Computed values

compound, system, theory, remark, ¹⁷O quadrupolar coupling constant C_Q [MHz]
InGaZnO4 in a low-density amorphous state at 4.75 g/cm³, "O atom (bonded to 3 In and 1 Ga; 3.91 Å from the defect) at interstitial H (charge -1; as a hydroxyl; nearest metals Ga at 2.4 Å, Zn at 2.6 Å, In at 2.8 Å, Zn at 3.3 Å and Zn at 3.4 Å)", HSE06 on r2SCAN geometries, "such values missed their lab check; a learned potential made the glass; metals trap two of the electrons, and in HSE06 such forms are almost never as stable as charge +1; includes a lasting rearrangement of the glass", -4.24